| Crystal | Case | Method | Remark | Result |
|---|---|---|---|---|
| gaseous Mo(C2H5)2Cl2 | - | ωB97M-V//ωB97X-D3(BJ) | - | 2S + 1 of the lowest-energy spin state 3 |
| amorphous ternary oxide containing indium and zinc in a mole ratio of 1 to 5 | O atom (neighbours Zn at 1.98 Å (which has 4 O), Zn at 2.02 Å (4 O), In at 2.18 Å (5 O), In at 2.34 Å (5 O); 2.62 Å from the defect) at an O vacancy holding one H (charge +1; as H on metal; the missing O was bonded to 2 In and 1 Zn; nearest metals Zn at 2.0 Å, In at 2.1 Å, In at 2.5 Å, Zn at 2.8 Å and Zn at 3.2 Å) | LAK ΔSCF on r²SCAN geometries | not checked against measurements; a learned potential made the glass; without the cell's charged background, about 0.2 eV higher per unit of positive charge | O 1s binding energy relative to the average for oxygen in the defect-free film -0.14 eV |